Computed values

Within scalar-relativistic r2SCAN, an isolated Li⁰–N⁰ atom pair (lowest-lying state found, central collision (b = 0), energy in the centre-of-mass frame) (remark: not checked against measurements) is found to have a distance of closest approach at 1000 eV of 0.1458 Å and a distance of closest approach at 3000 eV of 0.0683 Å.
Within scalar-relativistic ωB97M-V, an isolated pair of neutral S and Tl atoms (lowest electronic state found, head-on collision, by centre-of-mass energy) (remark: not checked against measurements) is found to have a distance of closest approach at 300 eV of 0.848 Å, a distance of closest approach at 1000 eV of 0.609 Å and a distance of closest approach at 3000 eV of 0.4257 Å.